intermetallic Fe6Ga(02-27) surface [R-3m] was studied in r2SCAN, where its surface energy σ equals 2.32 J/m^2. Within r2SCAN, the (101) facet of strontium niobium oxide (Sr2NbO4) [I4/mmm] is found to have an electron work function of 2.52 eV.